At the r2SCAN shifted to the HSE06 gap level, NaClF4 in I-4m2, tetragonal shows an index of refraction at 589 nm for light polarized perpendicular to the c-axis of 1.80 and a real part of the refractive index for E ∥ c at 589 nm of 1.31.